Simulation summary

r²SCAN with the coupling to phonons gives molybdenum dihydride (MoH2) in Fm-3m a Sommerfeld coefficient γ in r2SCAN of 5.36 mJ/(mol K²).